Simulation summary

Crystal	Method	Stabilization energy due to electron self-trapping [eV]	Depth of the electron polaron state below the conduction band minimum [eV]
ilmenite-type magnesium titanate	r2SCAN	0.71	1.69